Relaxed structures from a DFT study of Fe on Zn's site at the perfect screw dislocation in ZnSe (F-43m)

They can include metastable forms and reference structures, such as a clean host or a free molecule. Learned potentials proposed many of the starting structures, and made any amorphous part.

The defect in the dipole's cell (FeSe288Zn287, charge -2, net moment 3.9 μB), relaxed in r2SCAN:
576
Lattice="21.2817 -19.6264 2.0022 20.5827 19.6264 -2.0039 0 0 16.0278" pbc="T T T"
Zn 30.052 10.224 -0.937
Se 13.775 9.366 -0.85
Zn 13.801 6.908 -0.703
Zn 27.735 6.986 -0.654
Se 27.724 9.441 -0.707
Zn 16.095 10.176 -0.68
Se 16.084 12.627 -0.721
Se 20.755 9.39 -0.565
Zn 23.067 10.227 -0.573
Se 23.058 12.684 -0.552
Zn 18.395 13.452 -0.578
Zn 25.373 13.513 -0.62
Se 18.461 6.095 -0.514
Se 25.423 6.164 -0.484
Zn 20.77 6.935 -0.462
Se 18.375 15.902 -0.467
Zn 20.673 16.744 -0.395
Zn 18.498 3.641 -0.309
Zn 25.467 3.714 -0.262
Se 23.167 2.868 -0.212
Se 20.588 19.192 -0.135
Se 20.992 -0.427 0.1
Zn 16.359 0.351 0.079
Zn 23.287 0.426 0.129
Se 14.093 -0.506 0.177
Zn 21.042 -2.876 0.341
Se 27.963 -0.361 0.285
Zn 30.271 0.499 0.318
Se 5.659 2.918 0.304
Se 18.742 -3.726 0.381
Se 25.702 -3.644 0.432
Zn 14.107 -2.929 0.548
Zn 28.024 -2.815 0.544
Zn 35.877 3.584 0.453
Zn 7.929 3.797 0.58
Se 33.605 2.738 0.714
Se 7.961 6.227 0.711
Se 30.386 -6.924 0.782
Se 32.69 -3.641 0.817
Zn 11.798 -6.173 0.915
Se 11.799 -3.732 0.94
Zn 31.232 6.926 0.941
Se 10.287 9.406 0.94
Zn 32.704 -6.089 0.959
Se 31.221 9.388 1.03
Zn 10.307 6.95 1.053
Zn 12.609 10.216 1.119
Se 9.463 -6.942 1.168
Zn 35.001 -2.857 1.302
Se 12.684 2.732 1.325
Se 14.965 6.064 1.337
Se 28.906 6.179 1.336
Se 17.267 9.356 1.342
Zn 26.557 10.256 1.313
Zn 14.911 13.454 1.264
Zn 7.1 -2.858 1.424
Se 24.241 9.428 1.427
Zn 19.579 10.19 1.431
Se 19.57 12.645 1.427
Se 26.553 12.714 1.362
Se 4.77 -3.651 1.53
Zn 14.987 3.594 1.538
Zn 17.279 6.899 1.463
Zn 24.254 6.972 1.514
Zn 21.88 13.481 1.461
Se 34.97 -0.439 1.56
Zn 28.931 3.731 1.556
Se 21.946 6.133 1.557
Se 21.856 15.937 1.59
Se 19.69 2.833 1.73
Se 6.892 -0.379 1.809
Zn 37.235 0.348 1.847
Se 26.633 2.894 1.763
Zn 21.989 3.681 1.764
Zn 2.284 0.429 1.892
Se 17.535 -0.466 2.106
Zn 12.798 0.294 2.087
Zn 19.819 0.39 2.075
Se 24.467 -0.388 2.167
Zn 26.77 0.463 2.227
Zn 9 0.632 2.236
Se 20.01 -16.802 2.259
Zn 22.297 -15.943 2.252
Zn 4.48 3.74 2.32
Se 22.28 -13.492 2.441
Se 22.217 -3.682 2.363
Zn 17.571 -2.913 2.375
Zn 24.524 -2.838 2.407
Se 37.125 2.781 2.383
Zn 17.619 -12.735 2.514
Zn 24.579 -12.639 2.501
Zn 19.926 -9.435 2.536
Se 19.926 -6.98 2.514
Zn 22.232 -6.134 2.499
Se 15.277 -3.759 2.543
Se 31.539 -0.328 2.511
Se 15.316 -13.569 2.642
Se 17.621 -10.277 2.609
Se 24.582 -10.188 2.559
Se 26.894 -6.899 2.607
Zn 15.279 -6.204 2.642
Se 29.206 -3.629 2.589
Se 9.144 3.007 2.608
Zn 26.893 -9.349 2.68
Zn 12.966 -9.459 2.82
Zn 29.219 -6.083 2.751
Zn 31.528 -2.772 2.768
Zn 32.427 3.655 2.784
Se 12.964 -7.007 2.889
Se 32.401 6.11 2.906
Se 33.871 -6.956 3.001
Zn 10.648 -2.852 2.972
Se 11.475 6.097 3.105
Zn 30.052 10.226 3.069
Zn 8.298 -6.1 3.208
Se 10.78 -0.45 3.231
Zn 11.526 3.635 3.229
Se 13.775 9.366 3.155
Se 36.179 -3.729 3.319
Zn 13.801 6.907 3.303
Se 27.724 9.444 3.3
Zn 16.096 10.174 3.325
Se 16.085 12.625 3.282
Se 8.304 -3.634 3.37
Zn 27.734 6.99 3.35
Se 20.755 9.39 3.442
Zn 23.067 10.227 3.434
Zn 18.396 13.449 3.428
Zn 25.373 13.513 3.387
Zn 38.479 -2.911 3.544
Se 18.461 6.095 3.492
Se 25.423 6.166 3.522
Zn 20.77 6.935 3.545
Se 23.058 12.684 3.455
Se 18.377 15.899 3.539
Zn 3.579 -2.854 3.565
Zn 33.778 0.394 3.564
Se 16.199 2.788 3.599
Se 30.121 2.919 3.564
Zn 20.675 16.742 3.612
Zn 18.498 3.641 3.697
Zn 25.464 3.716 3.744
Se 38.428 -0.47 3.825
Se 23.165 2.869 3.794
Se 3.457 -0.4 3.864
Zn 40.704 0.387 3.9
Zn 5.716 0.495 3.861
Se 20.593 19.19 3.877
Se 20.993 -0.426 4.106
Zn 16.359 0.352 4.085
Zn 23.288 0.427 4.134
Se 23.48 -16.756 4.234
Se 14.092 -0.505 4.183
Zn 18.825 -15.99 4.299
Zn 21.043 -2.875 4.348
Se 27.951 -0.361 4.292
Zn 30.233 0.52 4.323
Se 5.659 2.918 4.311
Se 18.744 -3.724 4.388
Se 25.705 -3.642 4.439
Zn 35.898 3.578 4.433
Se 18.805 -13.535 4.494
Se 25.758 -13.442 4.506
Zn 21.104 -12.688 4.456
Se 21.102 -10.234 4.535
Se 23.408 -6.935 4.514
Zn 18.755 -6.175 4.517
Zn 16.45 -9.467 4.629
Zn 23.408 -9.387 4.557
Se 16.45 -7.015 4.635
Zn 25.719 -6.093 4.589
Zn 14.107 -2.928 4.554
Zn 28.026 -2.818 4.553
Zn 7.929 3.797 4.587
Zn 14.146 -12.741 4.678
Zn 28.061 -12.601 4.696
Se 28.067 -10.157 4.704
Se 33.61 2.721 4.663
Se 7.96 6.226 4.718
Se 14.136 -10.282 4.796
Se 30.385 -6.925 4.789
Se 32.692 -3.654 4.837
Zn 30.399 -9.379 4.911
Zn 11.798 -6.172 4.922
Se 11.799 -3.731 4.948
Se 10.286 9.403 4.947
Zn 32.705 -6.106 4.968
Zn 31.223 6.937 4.952
Se 31.219 9.396 5.042
Zn 10.306 6.948 5.061
Zn 12.61 10.209 5.126
Se 9.463 -6.941 5.175
Zn 35.01 -2.907 5.311
Se 12.684 2.731 5.332
Se 14.965 6.063 5.343
Se 28.901 6.185 5.345
Se 17.266 9.355 5.348
Zn 26.556 10.256 5.32
Zn 14.914 13.44 5.271
Zn 7.1 -2.858 5.431
Se 24.24 9.429 5.434
Zn 19.579 10.188 5.438
Se 19.57 12.643 5.435
Se 26.553 12.715 5.369
Se 4.77 -3.651 5.537
Zn 14.987 3.594 5.545
Zn 17.278 6.898 5.47
Zn 24.253 6.973 5.521
Zn 21.88 13.48 5.468
Se 34.971 -0.477 5.592
Zn 28.925 3.738 5.558
Se 21.945 6.134 5.563
Se 21.856 15.935 5.598
Se 19.688 2.833 5.737
Se 6.891 -0.38 5.816
Zn 37.248 0.351 5.848
Se 26.629 2.896 5.769
Zn 21.988 3.682 5.771
Zn 2.288 0.428 5.901
Se 17.534 -0.466 6.113
Zn 12.797 0.294 6.093
Zn 19.818 0.391 6.08
Se 24.464 -0.388 6.174
Zn 26.765 0.467 6.24
Zn 8.999 0.631 6.244
Se 20.019 -16.8 6.268
Zn 22.305 -15.94 6.261
Zn 4.481 3.739 6.328
Se 22.283 -13.49 6.449
Se 22.217 -3.683 6.369
Zn 17.57 -2.913 6.382
Zn 24.524 -2.838 6.415
Se 37.117 2.776 6.382
Zn 17.618 -12.739 6.519
Zn 24.582 -12.638 6.509
Zn 19.925 -9.436 6.543
Se 19.926 -6.981 6.521
Zn 22.232 -6.135 6.506
Se 15.276 -3.758 6.55
Se 31.524 -0.337 6.533
Se 15.313 -13.578 6.645
Se 17.62 -10.281 6.616
Se 24.583 -10.188 6.567
Se 26.894 -6.9 6.615
Zn 15.279 -6.203 6.649
Se 29.206 -3.631 6.599
Se 9.143 3.007 6.615
Zn 26.894 -9.349 6.688
Zn 12.967 -9.457 6.828
Zn 29.219 -6.086 6.76
Zn 31.528 -2.783 6.788
Zn 32.394 3.638 6.817
Se 12.964 -7.005 6.897
Se 32.4 6.093 6.903
Se 33.872 -6.964 7.01
Zn 10.649 -2.852 6.979
Se 11.474 6.095 7.112
Zn 30.05 10.228 7.08
Zn 8.298 -6.1 7.215
Se 10.78 -0.45 7.238
Zn 11.525 3.634 7.236
Se 13.775 9.362 7.162
Se 36.184 -3.742 7.329
Zn 13.801 6.904 7.31
Se 27.722 9.445 7.309
Zn 16.096 10.169 7.333
Se 16.086 12.62 7.291
Se 8.304 -3.634 7.378
Zn 27.729 6.991 7.361
Se 20.754 9.39 7.45
Zn 23.066 10.226 7.441
Zn 18.396 13.448 7.436
Zn 25.373 13.513 7.394
Se 18.46 6.096 7.5
Se 25.419 6.167 7.53
Se 23.058 12.683 7.463
Se 18.376 15.898 7.548
Zn 3.579 -2.855 7.573
Zn 38.484 -2.916 7.551
Zn 33.729 0.383 7.589
Se 16.199 2.788 7.606
Se 30.104 2.898 7.567
Zn 20.769 6.935 7.552
Zn 20.674 16.741 7.62
Zn 18.497 3.641 7.705
Se 38.423 -0.474 7.831
Se 23.162 2.868 7.801
Zn 25.46 3.717 7.752
Se 3.457 -0.402 7.874
Zn 40.702 0.384 7.907
Zn 5.715 0.493 7.87
Se 20.588 19.189 7.886
Se 20.989 -0.427 8.112
Zn 16.359 0.351 8.093
Zn 23.282 0.426 8.14
Se 23.482 -16.757 8.244
Se 14.093 -0.506 8.191
Zn 18.824 -15.994 8.303
Se 27.945 -0.365 8.298
Se 5.658 2.916 8.319
Se 18.742 -3.726 8.395
Se 25.701 -3.645 8.446
Zn 21.04 -2.877 8.354
Zn 30.236 0.5 8.372
Zn 35.895 3.571 8.44
Se 18.801 -13.539 8.5
Se 25.757 -13.444 8.513
Zn 21.102 -12.69 8.463
Se 21.1 -10.236 8.542
Se 23.405 -6.937 8.522
Zn 18.753 -6.178 8.524
Zn 16.447 -9.472 8.635
Zn 23.406 -9.39 8.564
Se 16.448 -7.019 8.642
Zn 25.716 -6.096 8.596
Zn 14.107 -2.928 8.562
Zn 28.021 -2.82 8.563
Zn 7.929 3.795 8.594
Zn 14.146 -12.75 8.682
Zn 28.06 -12.603 8.703
Se 28.066 -10.159 8.711
Se 33.61 2.708 8.664
Se 7.959 6.224 8.725
Se 14.133 -10.29 8.802
Se 30.383 -6.929 8.797
Se 32.691 -3.666 8.846
Zn 30.398 -9.383 8.918
Zn 11.798 -6.172 8.931
Zn 32.704 -6.116 8.977
Se 11.799 -3.731 8.955
Zn 31.222 6.926 8.956
Se 10.286 9.4 8.954
Se 31.219 9.387 9.046
Zn 10.306 6.945 9.068
Zn 12.609 10.204 9.134
Se 9.462 -6.94 9.183
Zn 35.009 -2.918 9.318
Se 12.684 2.731 9.339
Zn 26.555 10.256 9.329
Zn 14.913 13.437 9.278
Zn 7.1 -2.859 9.438
Se 14.965 6.063 9.351
Se 28.899 6.178 9.35
Se 17.265 9.355 9.358
Se 24.239 9.428 9.442
Zn 19.578 10.188 9.445
Se 19.57 12.643 9.443
Se 26.552 12.715 9.377
Se 4.77 -3.652 9.545
Zn 17.278 6.898 9.478
Zn 24.252 6.972 9.53
Zn 21.879 13.48 9.475
Se 34.962 -0.49 9.577
Zn 14.987 3.594 9.553
Zn 28.921 3.731 9.569
Se 21.944 6.133 9.571
Se 21.855 15.935 9.606
Se 19.689 2.832 9.744
Se 6.892 -0.38 9.824
Se 26.624 2.892 9.774
Zn 21.988 3.681 9.78
Zn 37.237 0.346 9.855
Zn 2.284 0.427 9.909
Se 17.534 -0.467 10.12
Zn 12.798 0.294 10.101
Zn 19.818 0.39 10.089
Se 24.456 -0.391 10.178
Zn 26.755 0.462 10.244
Se 20.012 -16.803 10.276
Zn 22.3 -15.943 10.268
Zn 9 0.631 10.251
Zn 4.477 3.737 10.335
Se 22.212 -3.686 10.376
Zn 17.57 -2.914 10.389
Zn 24.519 -2.841 10.421
Se 37.107 2.771 10.392
Se 22.279 -13.493 10.456
Zn 17.615 -12.744 10.527
Zn 24.579 -12.641 10.516
Zn 19.922 -9.44 10.55
Se 19.923 -6.985 10.528
Zn 22.229 -6.138 10.513
Se 31.511 -0.342 10.534
Se 17.617 -10.285 10.623
Se 24.58 -10.191 10.574
Se 26.89 -6.904 10.622
Se 15.276 -3.761 10.557
Se 29.2 -3.636 10.605
Se 9.143 3.006 10.622
Se 15.31 -13.585 10.651
Zn 26.891 -9.353 10.695
Zn 15.278 -6.206 10.656
Zn 12.966 -9.462 10.834
Zn 29.216 -6.09 10.768
Zn 31.522 -2.788 10.794
Se 12.963 -7.01 10.903
Zn 32.375 3.633 10.862
Se 32.398 6.086 10.909
Se 33.872 -6.97 11.017
Zn 10.648 -2.852 10.987
Se 11.475 6.095 11.12
Zn 30.051 10.223 11.086
Zn 8.297 -6.1 11.224
Se 10.78 -0.451 11.246
Zn 11.526 3.634 11.243
Se 13.775 9.364 11.172
Se 36.182 -3.748 11.335
Zn 13.8 6.906 11.318
Se 27.723 9.442 11.315
Zn 16.095 10.174 11.342
Se 16.083 12.625 11.302
Se 8.303 -3.634 11.385
Zn 27.732 6.988 11.368
Zn 23.066 10.226 11.449
Zn 18.394 13.45 11.443
Zn 25.372 13.513 11.402
Se 18.46 6.095 11.507
Se 25.421 6.164 11.537
Se 20.754 9.39 11.457
Se 23.058 12.684 11.47
Zn 3.578 -2.855 11.58
Zn 38.478 -2.913 11.558
Zn 33.734 0.334 11.614
Se 16.199 2.787 11.614
Se 30.092 2.874 11.569
Zn 20.769 6.935 11.56
Se 18.373 15.899 11.555
Zn 20.671 16.742 11.626
Zn 18.498 3.64 11.712
Se 38.408 -0.474 11.841
Se 23.164 2.867 11.809
Zn 25.463 3.713 11.762
Se 3.457 -0.402 11.88
Zn 40.687 0.382 11.915
Zn 5.715 0.494 11.876
Se 20.587 19.189 11.888
Se 20.99 -0.428 12.121
Zn 16.359 0.351 12.1
Se 14.093 -0.506 12.198
Zn 23.286 0.425 12.151
Se 23.477 -16.758 12.251
Zn 18.815 -15.999 12.313
Se 27.93 -0.372 12.295
Se 5.658 2.916 12.325
Se 18.741 -3.727 12.402
Zn 21.04 -2.877 12.362
Zn 30.234 0.461 12.408
Se 18.797 -13.543 12.508
Se 25.755 -13.446 12.52
Zn 21.098 -12.694 12.471
Se 21.097 -10.24 12.549
Se 23.402 -6.94 12.528
Zn 18.752 -6.179 12.531
Se 25.693 -3.65 12.452
Zn 35.885 3.567 12.46
Zn 16.445 -9.474 12.643
Zn 23.403 -9.393 12.571
Se 16.447 -7.021 12.649
Zn 25.713 -6.1 12.603
Zn 14.106 -2.929 12.569
Zn 28.012 -2.824 12.567
Zn 7.929 3.796 12.601
Zn 14.145 -12.756 12.692
Zn 28.058 -12.605 12.71
Se 28.063 -10.162 12.718
Se 33.607 2.693 12.686
Se 7.96 6.225 12.732
Se 14.132 -10.295 12.809
Se 30.38 -6.934 12.804
Se 32.689 -3.674 12.845
Zn 30.396 -9.385 12.925
Zn 11.798 -6.173 12.937
Zn 32.701 -6.118 12.983
Se 11.799 -3.733 12.962
Zn 31.227 6.923 12.968
Se 10.286 9.403 12.962
Zn 10.306 6.948 13.075
Se 31.221 9.384 13.053
Zn 12.609 10.212 13.143
Se 9.463 -6.944 13.189
Zn 35.006 -2.904 13.319
Se 12.684 2.731 13.346
Zn 26.556 10.255 13.335
Zn 14.91 13.454 13.289
Zn 7.099 -2.858 13.445
Se 14.965 6.064 13.359
Se 28.903 6.175 13.356
Se 17.266 9.356 13.364
Se 24.24 9.428 13.449
Se 19.569 12.645 13.449
Se 26.552 12.714 13.383
Zn 17.278 6.899 13.485
Zn 24.254 6.972 13.537
Zn 19.578 10.19 13.452
Zn 21.879 13.481 13.482
Se 4.77 -3.652 13.552
Se 34.925 -0.502 13.61
Zn 14.987 3.594 13.56
Zn 28.929 3.727 13.569
Se 21.946 6.132 13.578
Se 21.855 15.936 13.612
Se 6.892 -0.38 13.83
Se 19.69 2.832 13.751
Se 26.63 2.889 13.783
Zn 21.989 3.68 13.787
Zn 37.188 0.337 13.866
Zn 2.283 0.427 13.914
Se 17.534 -0.467 14.127
Zn 12.798 0.294 14.108
Zn 19.819 0.389 14.096
Se 24.464 -0.39 14.19
Se 20.005 -16.805 14.285
Zn 22.293 -15.946 14.276
Zn 26.77 0.457 14.256
Zn 9 0.632 14.258
Zn 4.478 3.739 14.341
Se 22.214 -3.685 14.384
Zn 17.57 -2.914 14.396
Zn 24.521 -2.84 14.43
Se 37.094 2.769 14.411
Se 22.277 -13.495 14.463
Zn 17.613 -12.745 14.536
Zn 24.577 -12.643 14.523
Se 19.923 -6.985 14.536
Zn 22.229 -6.137 14.521
Se 31.494 -0.344 14.481
Se 17.616 -10.285 14.63
Se 24.579 -10.192 14.581
Zn 19.921 -9.44 14.557
Se 26.888 -6.906 14.628
Se 15.276 -3.76 14.564
Se 29.193 -3.642 14.607
Se 9.144 3.007 14.629
Se 15.308 -13.587 14.66
Zn 26.889 -9.354 14.702
Zn 15.278 -6.206 14.663
Zn 12.966 -9.463 14.841
Zn 29.212 -6.092 14.773
Zn 31.51 -2.77 14.774
Se 12.963 -7.01 14.91
Zn 32.407 3.609 14.869
Se 32.402 6.077 14.917
Se 33.871 -6.962 15.027
Zn 10.648 -2.852 14.993
Se 11.475 6.096 15.127
Zn 8.297 -6.101 15.229
Se 36.176 -3.732 15.349
Se 10.78 -0.451 15.252
Zn 11.526 3.635 15.25
Se 8.304 -3.635 15.392
Zn 3.578 -2.854 15.586
Zn 38.475 -2.91 15.565
Fe 33.69 0.408 15.605
Se 16.2 2.788 15.62
Se 30.103 2.899 15.58
Se 38.412 -0.47 15.838
Se 3.456 -0.401 15.885
Zn 40.689 0.384 15.917
Zn 5.715 0.495 15.882
Se 23.479 -16.758 16.256
Zn 18.799 -16.002 16.322
Se 18.797 -13.544 16.516
Se 25.757 -13.444 16.527
Zn 21.097 -12.694 16.478
Se 23.405 -6.937 16.535
Zn 18.753 -6.177 16.538
Se 21.099 -10.239 16.556
Zn 16.446 -9.472 16.65
Zn 23.404 -9.39 16.578
Zn 25.716 -6.095 16.609
Zn 14.142 -12.754 16.701
Zn 28.06 -12.601 16.717
Se 28.067 -10.158 16.725
Se 16.448 -7.019 16.655
Se 14.133 -10.292 16.816
Zn 30.4 -9.377 16.931
